Computed values

TaNbCrRu (P4mm), (110) surface, 4.4 Å film by DFT-r2SCAN => workfunction 4.46 eV
GaAl2C (P63/mmc), (10-10) surface, 13.2 Å film by DFT-PBEsol => workfunction 4.02 eV
PdHg (P213), (110) slab, 11.0 Å thin film by HSE12 => workfunction 4.40 eV
Ca4Al2N, thin (110)-oriented layer, ≈8-Å-thick layer with the outermost Ca substituted by Sr, indices in the ordered crystal's lattice basis by DFT-r2SCAN => workfunction 2.42 eV
Au6In3Sb2 (P21/c), (010) slab, 11.3 Å thin film by DFT-r2SCAN => workfunction 4.41 eV
CaScHf2N4 (Imma), (110) slab, 9.1 Å thin film by r2SCAN+D3(BJ)-ATM => workfunction 1.98 eV
Au3In2Bi2 (C2/m), (001) slab, 11.5 Å thin film by SG4 => workfunction 3.73 eV
Ni2AuCuSn4 (P-3m1), (10-10) slab, 7.0 Å thin film by DFT-HSE06 => workfunction 4.13 eV
TiCo2Al3 (P4/mmm), (110) surface, 7.9 Å film by DFT-PBEsol => workfunction 4.56 eV
MoNi2Zn, thin (110)-oriented layer, thickness ~7 Å, W replacing the outermost Mo atoms by HISS => workfunction 4.42 eV
Ag3Cu2 (R-3m), (11-20) slab, 11.1 Å thin film by DFT (LDA) => workfunction 4.42 eV
Mg3Si2 (P43212), (100) slab, 5.2 Å thin film by DFT (LDA) => workfunction 3.99 eV
CaPd2Sn (Pmmn), (100) surface, 11.4 Å film by r2SCAN-L => workfunction 3.56 eV
Pd8ZnIn2 (C2/m), (110) slab, 3.9 Å thin film by DFT-r2SCAN => workfunction 4.60 eV
MoCr8 (I4/mmm), (101) surface, 8.1 Å film by DFT (LDA) => workfunction 3.89 eV
V2Pd3 (Cmcm), (001) slab, 8.7 Å thin film by DFT-PBEsol => workfunction 4.84 eV
Sc2PdAg (Fm-3m), (110) slab, 7.0 Å thin film by vdW-DF3-opt2 => workfunction 3.74 eV
Nb2CSi (P63/mmc), (11-20) surface, 6.4 Å film by DFT-PBEsol => workfunction 3.98 eV
Y4InSe3 (I4/mmm), (100) slab, 11.6 Å thin film by r2SCAN+rVV10 => workfunction 3.32 eV
Ag2Cu3 (P4/nmm), (110) surface, 8.1 Å film by DFT-r2SCAN => workfunction 4.51 eV
CuAu-type NbIr, (101) slab, 11.4 Å thin film by DFT-r2SCAN (remark: doubtful: the cells may differ in a second way, such as a distortion that only some of them made, so their differences needn't come from the stated change) => workfunction 4.24 eV
Rh2Ge, thin (100)-oriented layer, thickness ~11 Å, Ir replacing the outermost Rh atoms by DFT-PBEsol => workfunction 4.79 eV
NbW6Mo5 (Immm), (001) surface, 6.7 Å film by DFT-HSE06 => workfunction 4.80 eV
Ba4PtAg2 (C2/m), (110) slab, 9.0 Å thin film by DFT-PBEsol => workfunction 2.41 eV